- K2RbYI6 [R3, #146]: r2SCAN0 theoretical band gap 5.72 eV
- CaB2SiS6 [P1, #1]: vdW-DF3-opt1 (remark: doubtful) hole conductivity effective mass (directional harmonic mean) 1.177 m0
- Al2NP [Pmn21, #31], biaxially strained by +1% in the (001) plane: DFT (r2SCAN) strain energy per atom 2.724 meV per atom, average in-plane normal stress (+ tensile, − compressive) 3.028 GPa
- YLuO4 [C2/m, #12]: AM05 theoretical band gap 3.72 eV
- Sc2SbS [P-6m2]: rSCAN electronic density of states near the Fermi level (within about 0.2 eV) 0.472 states/eV per atom, mean magnitude of the group velocity on the Fermi surface 4.110 10⁵ m/s
- InGaSe2Te [Cm, #8], biaxially strained by -0.75% in the (001) plane: r2SCAN+D3(BJ) longest Ga bond length in the first coordination shell 2.635 Å, perpendicular strain ε⊥ along the (001) normal 0.448 %
- Y3Bi5O4 [C2, #5], using the Y3Sc5O4 cell parameters: hybrid DFT (HSE06) electronic density of states near the Fermi level (within about 0.4 eV) 0.171 states/eV per atom
- BaCuZnIn [R3m, #160]: r2SCAN+SOC electronic density of states near the Fermi level (within about 0.2 eV) 0.568 states/eV per atom, mean magnitude of the group velocity on the Fermi surface 4.622 10⁵ m/s
- Mn3FeRu2Ni3Ga3 [Imm2, #44]: hybrid DFT (HSE06) electronic density of states near the Fermi level (within about 0.4 eV) 0.296 states/eV per atom, spin polarization near EF 10.48 %, largest local spin magnetic moment μ_spin 4.049 μ_B, MnRuNiGa–MnFeNiGa mixing energy (F-43m endmembers as reference) 2.983 meV per atom
- LaFe2SbAs [Cmcm, #63]: DFT-PBEsol E_form -0.51 eV per atom
- Ta2Ru6AlZn3 [I4mm, #107]: DFT (r2SCAN) electronic density of states near the Fermi level (within about 0.4 eV) 0.646 states/eV per atom, maximum zone-centre phonon frequency ω_max of the modelled cell 316.5 cm⁻¹, TaRu3Al2–TaRu3Zn2 mixing energy (P4/mmm endmembers as reference) 6.933 meV per atom
- VCrIr3Mn3 [P-6m2]: MACE-MPA-0 (machine-learned potential) polycrystalline shear modulus in the Voigt-Reuss-Hill approximation 106.1 GPa, Young's modulus E in the Hill approximation 267.4 GPa, elastic stiffness c11 344.5 GPa, elastic stiffness c12 109.5 GPa, elastic stiffness c13 97.63 GPa, elastic stiffness c33 375.9 GPa
- AgSb3 [R-3m]: OFR2 mean atomic volume 25.6 Å³ per atom
- KMgSbCl6 [P312, #149]: PET-MAD-S 1.6 (machine-learned potential) frequency of the lowest Γ-point optical mode (negative values denote imaginary frequencies) 22.99 cm⁻¹
- Ti2Ag2Cu2InAl [P-4m2, #115]: r2SCAN+rVV10 electronic density of states near the Fermi level (within about 0.2 eV) 0.478 states/eV per atom
- MgBeGe2As4 [I-4]: hybrid DFT (HSE06) theoretical band gap 1.25 eV
- WTaSi2 [P-6m2, #187]: BEEF-vdW frequency of the lowest Γ-point optical mode (negative values denote imaginary frequencies) 127.3 cm⁻¹
- CaCdOSe [P63mc, #186]: DFT-PBEsol hole conductivity effective mass (directional harmonic mean) 0.342 m0, polycrystalline shear modulus in the Voigt-Reuss-Hill approximation 26.82 GPa, Young's modulus E in the Hill approximation 70.43 GPa, elastic stiffness c11 101.3 GPa, elastic stiffness c12 47.04 GPa
- TiCr2CN2 [P3m1, #156]: PET-OMat-S (machine-learned potential) E_form -0.63 eV per atom
- ordered Sn0.25Si0.75 [Cm, #8]: PET-OMAD-S (machine-learned potential) E_form 0.10 eV per atom
- Ru2PtNi [Pmm2, #25]: hybrid DFT (HSE06) (remark: doubtful: it includes the strain energy of another functional's geometry) E_form 0.08 eV per atom
- RhCoPd2As2 [P-4m2]: DFT-PBEsol (remark: without LO-TO splitting) highest optical phonon frequency at Γ 302 cm⁻¹
- MgCd2Hg2Te5 [R3m, #160], biaxially strained by -1% in the (0001) plane: DFT-PBEsol (remark: without LO-TO splitting) highest optical phonon frequency at Γ 259 cm⁻¹
- Co2RhAl3 [P4/mmm, #123]: PBEsol+DMFT highest long-lived on-site d-electron moment in the paramagnetic (PM) phase 0.192 μ_B, largest instantaneous d-shell magnetic moment 1.337 μ_B, quasiparticle mass enhancement 1.445
- ScZr3N4 [Cmmm, #65]: hybrid DFT (HSE06) theoretical band gap 0.00 eV
- Cr3VCN [Imm2, #44]: DFT (LDA) electronic density of states near the Fermi level (within about 0.2 eV) 0.822 states/eV per atom
- HfIr2 [Cmmm]: r2SCAN+rVV10 mean atomic volume 15.8 Å³ per atom
- CaCu2SiSe4 [I-42m, #121]: BEEF-vdW mean atomic volume 24.3 Å³ per atom
- NbIrCo2 [P4/mmm, #123], biaxially strained by -0.8% in the (110) plane: hybrid DFT (HSE06) (remark: without LO-TO splitting) highest optical phonon frequency at Γ 271 cm⁻¹
- K3GeSe3 [C2/m, #12], biaxially strained by -3.6% in the (010) plane: AK13 theoretical band gap 2.78 eV
- MgInNO [Pmc21, #26]: TASK me* 0.23 m0
- InAlGa2As4 [Amm2, #38]: mBEEF mean atomic volume 24.2 Å³ per atom